[HSEsol] K2CuNbSe4 (Fddd): static k value = 9
[DFT-PBEsol] InNb3O9 (P21): elastic shear modulus = 37 GPa, E-modulus = 99 GPa
[strained cells' stresses (r2SCAN+rVV10)] Bi2Sr2Te5 (P-3m1, trigonal): longitudinal modulus used as AMSET input = 59 GPa
[DFT (r2SCAN)] BiNiHf (Pmma, orthorhombic): mass per unit volume = 11.01 g/cc, E_hull (compound itself excluded from the hull) = -55 meV/atom, crystal binding energy relative to isolated atoms = 4.83 eV/atom, N(EF) = 0.50 per eV per atom
[DFT (r2SCAN)] Zn12Y (I4/mmm, tetragonal): mass per unit volume = 7.39 g/cc, crystal binding energy relative to isolated atoms = 1.89 eV/atom, N(EF) = 0.178 per eV per atom
[DFT (r2SCAN)] LuMn6AlGe5 (P6mm), (10-11) surface: surface energy γ = 1.4 J/m^2
[rev-vdW-DF2] Hf2BN (Cmcm): total magnetic moment per atom = 0.0 Bohr magnetons per atom
[r2SCAN+U] Mn6Sr12O23 (P-1, triclinic): volume per atom = 13 Å3/atom
[DFT (r2SCAN)] MoW (Cmmm, orthorhombic): root-mean-square Fermi speed ⟨v_F²⟩^(1/2) = 9.07 10⁵ m/s, plasma frequency ωp along a = 7.88 eV, b-axis plasma energy ħω_p = 7.94 eV, Drude plasma frequency for E ∥ c = 7.83 eV
[AMSET (on r2SCAN's bands)] spinel ZnIn2O4 (Fd-3m): electron mobility (μe) in the PD = 345.4 cm²/(V s), μh (photodiode) = 9.6 cm²/(V s)
[r2SCAN+rVV10] BiLaSrBaO6 (P-1, triclinic): theoretical bandgap energy = 2.6 eV
[strained cells' stresses (r2SCAN+rVV10)] wurtzite-derived Mg2PN3: longitudinal modulus used as AMSET input = 289 GPa